DFT results

Calculations on perovskite-phase CaTiO$_3$ with 1 indium substituted for titanium and 1 hydrogen interstitial for every 8 formula units (most favorable arrangement found, cell and ions relaxed, space group P1, pseudo-cubic axes with a ≤ b ≤ c, monodomain fixed-strain response at 0 K) with LDA (remark: the same calculation in r2SCAN+rVV10 missed its lab check; the cell is polar, so this may be a frozen ferroelectric's response; r2SCAN+rVV10 overestimates undoped CaTiO3's permittivity) yield an average static dielectric constant of 103, a zero-frequency relative permittivity along a of 68.8, a static κ along the b axis of 146 and a static dielectric tensor component ε$_{cc}$ of 93.1.

Calculations on tetragonal P42/nmc ZrO$_2$ with Sc substituting 12.5% of the cation sites and charge-compensating vacancies on 3.12% of the O sites (epitaxial constraint: polar phase (001), biaxial strain -2%, orientation of lowest energy for this phase, 1 SQS, Zr$_{28}$Sc$_4$O$_{62}$) with LDA (remark: the same calculation in r2SCAN+rVV10 missed its lab check) yield an average clamped static dielectric constant of 32.2, an out-of-plane static dielectric constant at fixed strain, with the fourfold axis along the film normal of 22.6, a smallest principal static relative permittivity, strain-clamped of 22.6, a median principal value of the static relative permittivity tensor, constant strain of 35.0 and an ε$_{max}$^S (static, largest principal value) of 38.9.

Calculations on Y,Mo-codoped polar orthorhombic HfO$_2$ (Pca2₁) with 6.25% Y and 3.12% Mo on the cation sites (zero pressure, one Hf$_{29}$Y$_2$MoO$_{64}$ SQS) with r²SCAN+rVV10 yield an average clamped static dielectric constant of 22.3, a static dielectric constant along the long a axis at fixed strain of 19.6, a low-frequency dielectric constant along [010], clamped cell of 24.4 and a clamped static relative permittivity along the polar axis c of 23.0.

With LDA, we obtain for Hf$_{0.5}$Zr$_{0.5}$O$_2$ with the monoclinic P21/c structure and dual cation substitution by Si (6.25%) and Ce (6.25%) (zero pressure, one Hf$_{14}$Zr$_{14}$Si$_2$Ce$_2$O$_{64}$ SQS) an average clamped static dielectric constant of 18.9, a smallest principal static relative permittivity, strain-clamped of 16.7, a median principal value of the static relative permittivity tensor, constant strain of 18.8 and an ε$_{max}$^S (static, largest principal value) of 21.2.

With r²SCAN+rVV10 with PBEsol's Born charges and ε∞, we obtain for BaTiO$_3$ (perovskite, 8 f.u. cell, 4 La in place of Ba, 4 Ga in place of Ti) (single SQS cell, no applied stress, space group Cc, pseudocubic a ≤ b ≤ c, one domain, 0 K, clamped lattice) (remark: this method missed its lab check) an average static dielectric constant of 75.5, a zero-frequency relative permittivity along a of 79.4, a static κ along the b axis of 79.4 and a static dielectric tensor component ε$_{cc}$ of 67.7.

Calculations on a periodic (001) heterostructure of alternating BaTiO$_3$ and BaZrO$_3$ perovskite layers (3 and 1 cation planes in turn, stress-free, space group Pmc21, pseudocubic axes a ≤ b, single domain at 0 K and fixed strain) with r²SCAN+rVV10 with PBEsol's Born charges and ε∞ (remark: this method missed its lab check; the cell is polar, so this may be a frozen ferroelectric's response) yield an average static dielectric constant of 46.9, a cross-plane static dielectric constant κ of 85.3, a zero-frequency relative permittivity along a of 27.7, a static κ along the b axis of 27.7 and a static dielectric tensor component ε$_{cc}$ of 85.3.

Calculations on Sr,Ta-codoped polar orthorhombic Hf$_{0.5}$Zr$_{0.5}$O$_2$ (Pca2₁) with 3.12% Sr and 6.25% Ta on the cation sites (zero pressure, one Zr$_{15}$Hf$_{14}$Ta$_2$SrO$_{64}$ SQS) with r²SCAN yield an average clamped static dielectric constant of 24.6, a static dielectric constant along the long a axis at fixed strain of 21.4, a low-frequency dielectric constant along [010], clamped cell of 27.1 and a clamped static relative permittivity along the polar axis c of 25.4.

With r²SCAN+rVV10 with PBEsol's Born charges and ε∞, we obtain for (Zn, Nb) co-doped SrHfO$_3$ perovskite (1 Zn and 2 Nb on Hf sites per 8 f.u.) (lowest-energy arrangement found, stress-free relaxation, SG P$\bar{1}$, pseudocubic axes chosen so a ≤ b ≤ c, single domain at 0 K with strain fixed) (remark: this method missed its lab check) an average static dielectric constant of 37.2, a zero-frequency relative permittivity along a of 38.0, a static κ along the b axis of 37.9 and a static dielectric tensor component ε$_{cc}$ of 35.9.

With LDA, we obtain for Ruddlesden-Popper Sr5Ti4O13 with 1 Zr for Ti in 2 formula units (stress-free, space group C2, the ideal Ruddlesden-Popper cell's axes a ≤ b, single domain at 0 K and fixed strain) (remark: the same calculation in r2SCAN+rVV10 missed its lab check; a very soft mode makes the permittivity uncertain along one axis; functionals disagree on whether it's polar) an average static dielectric constant of 178, a zero-frequency relative permittivity along a of 241, a static κ along the b axis of 246 and a static dielectric tensor component ε$_{cc}$ of 48.6.

Calculations on Ba/Ta co-doped tetragonal HfO$_2$ (P42/nmc) with 3.12% Ba and 6.25% Ta on the cation sites (zero pressure, one Hf$_{29}$Ta$_2$BaO$_{64}$ SQS) with LDA (remark: the same calculation in r2SCAN+rVV10 missed its lab check; the tetragonal cell is distorted, and is tetragonal only on average) yield an average clamped static dielectric constant of 31.1, a smallest principal static relative permittivity, strain-clamped of 23.5, a median principal value of the static relative permittivity tensor, constant strain of 34.1 and an ε$_{max}$^S (static, largest principal value) of 35.7.

With r²SCAN+rVV10 with PBEsol's Born charges and ε∞, we obtain for BaTiO$_3$ (perovskite, 8 f.u. cell, 1 Na in place of Ba, 1 Ta in place of Ti) (one SQS model, zero stress, Cm phase, pseudocubic setting a ≤ b ≤ c, monodomain state at 0 K, mechanically clamped) (remark: this method missed its lab check; the cell is polar, so this may be a frozen ferroelectric's response; its force constants are noisier than usual) an average static dielectric constant of 54.4, a zero-frequency relative permittivity along a of 54.6, a static κ along the b axis of 54.6 and a static dielectric tensor component ε$_{cc}$ of 54.1.

Calculations on polar orthorhombic (Pca21) Hf$_{0.25}$Zr$_{0.75}$O$_2$ with Sr on 6.25% of the cation sites and compensating vacancies on 3.12% of the O sites (zero pressure, one Zr$_{23}$Hf$_7$Sr$_2$O$_{62}$ SQS) with HSE06 yield an average clamped static dielectric constant of 24.7, a static dielectric constant along the long a axis at fixed strain of 22.3, a low-frequency dielectric constant along [010], clamped cell of 24.7 and a clamped static relative permittivity along the polar axis c of 27.1.

With LDA, we obtain for (Y, Nb) co-doped SrZrO$_3$ perovskite (1 Y and 1 Nb on Zr sites per 8 f.u.) (lowest-energy arrangement found, stress-free relaxation, SG P$\bar{1}$, pseudocubic axes chosen so a ≤ b ≤ c, single domain at 0 K with strain fixed) (remark: the same calculation in r2SCAN+rVV10 missed its lab check) an average static dielectric constant of 42.7, a zero-frequency relative permittivity along a of 51.0, a static κ along the b axis of 45.9 and a static dielectric tensor component ε$_{cc}$ of 31.2.

Calculations on monoclinic (P21/c) Hf0.5Zr0.5O2 with S on 1.56% of the anion sites (stress-free, one quasi-random Hf16Zr16O63S cell) with PBEsol yield an average clamped static dielectric constant of 20.2, a smallest principal static relative permittivity, strain-clamped of 16.5, a median principal value of the static relative permittivity tensor, constant strain of 21.0 and an ε$_{max}$^S (static, largest principal value) of 23.2.

With r²SCAN, we obtain for the monoclinic P21/c phase of Hf$_{0.5}$Zr$_{0.5}$O$_2$ with 3.12 cat.% Mg, a compensating O-vacancy site fraction of 1.56% and an uncompensated one of 1.56% (zero pressure, one Zr$_{16}$Hf$_{15}$MgO$_{62}$ SQS) (remark: not checked against measurements) an average clamped static dielectric constant of 18.6, an average high-frequency dielectric constant ε$_∞$ of 4.80, a smallest principal static relative permittivity, strain-clamped of 15.6, a median principal value of the static relative permittivity tensor, constant strain of 19.4 and an ε$_{max}$^S (static, largest principal value) of 20.9.

With PBEsol, we obtain for tetragonal (P42/nmc) HfO2 with Lu on 6.25% of the cation sites and compensating vacancies on 1.56% of the O sites (clamped to the polar phase's (111) plane at 0% biaxial strain, in its own lowest orientation, one quasi-random Hf30Lu2O63 cell) (remark: the same calculation in r2SCAN+rVV10 missed its lab check; the tetragonal cell is distorted, and is tetragonal only on average) an average clamped static dielectric constant of 47.1, a clamped static out-of-plane κ for a fourfold axis about 55° to the film normal of 40.4, a smallest principal static relative permittivity, strain-clamped of 19.9, a median principal value of the static relative permittivity tensor, constant strain of 46.6 and an ε$_{max}$^S (static, largest principal value) of 74.8.

Calculations on tetragonal (P42/nmc) HfO2 with Na on 6.25% of the cation sites and compensating vacancies on 4.69% of the O sites (stress-free, one quasi-random Hf30Na2O61 cell) with r²SCAN+rVV10 (remark: this method missed its lab check; the tetragonal cell is distorted, and is tetragonal only on average) yield an average clamped static dielectric constant of 26.0, a smallest principal static relative permittivity, strain-clamped of 22.7, a median principal value of the static relative permittivity tensor, constant strain of 23.6 and an ε$_{max}$^S (static, largest principal value) of 31.9.

With r²SCAN+rVV10 with PBEsol's Born charges and ε∞, we obtain for perovskite-phase BaTiO$_3$ with 1 scandium substituted for titanium and 1 hydrogen interstitial for every 8 formula units (most favorable arrangement found, cell and ions relaxed, space group P1, pseudo-cubic axes with a ≤ b ≤ c, monodomain fixed-strain response at 0 K) (remark: this method missed its lab check; functionals disagree over twofold along one direction; the cell is polar, so this may be a frozen ferroelectric's response) an average static dielectric constant of 44.1, a zero-frequency relative permittivity along a of 60.6, a static κ along the b axis of 42.2 and a static dielectric tensor component ε$_{cc}$ of 29.4.

Calculations on ZrO$_2$:Ho (6.25 cat%) in the monoclinic P21/c phase with compensating V_O on 1.56% of sites (zero pressure, one Zr$_{30}$Ho$_2$O$_{63}$ SQS) with PBEsol yield an average clamped static dielectric constant of 20.2, a smallest principal static relative permittivity, strain-clamped of 17.0, a median principal value of the static relative permittivity tensor, constant strain of 20.8 and an ε$_{max}$^S (static, largest principal value) of 22.7.

Calculations on an anatase cell of 12 TiO$_2$ units with 4 Mg and 8 Sb occupying Ti positions (stress-free monoclinic cell (Cm), most stable ordering examined, axes of the anatase prototype with a ≤ b, constant-strain values for one domain at 0 K) with PBEsol (remark: the same calculation in r2SCAN+rVV10 missed its lab check; the gap is narrow, which makes responses unsure) yield an average static dielectric constant of 9.60, a zero-frequency relative permittivity along a of 10.3, a static κ along the b axis of 10.0 and a static dielectric tensor component ε$_{cc}$ of 8.45.